(100) NiSeO3 surface (Pnma), 11.7 Å thick / BEEF-vdW (remark: not the ground state) / CBM depth below vacuum 6.45 eV
CdZn2S3 (cadmium zinc sulfide) (P31m), (10-10) surface plane, 17.5 Å thick / r2SCAN+D3(BJ)-ATM / CBM depth below vacuum 3.71 eV
Mo2SSeTe2 (Cm), 2D slab, 2 monolayers / rVV10 (remark: doubtful) / CBM depth below vacuum 4.29 eV
Cs2CeCl6 (cesium cerium chloride) (P-3m1), (0001) surface plane, 12.0 Å thick / N12-SX / CBM depth below vacuum 3.73 eV